Computed values

Compound	System	Method	Remark	Electric quadrupole coupling constant C_Q of the O-17 nucleus [MHz]
InGaZnO4 (amorphous, low density, 5.53 g/cm³)	O atom (bonded to 2 Ga and 1 Zn; 1.80 Å from the defect) at interstitial H (charge -1; as a hydroxyl; nearest metals Zn at 2.5 Å, Zn at 2.5 Å, In at 2.6 Å, Ga at 2.7 Å and Ga at 2.9 Å)	HSE06 on r2SCAN geometries	such values missed their lab check; a learned potential made the glass; metals trap two of the electrons, and in HSE06 such forms are almost never as stable as charge +1	3.92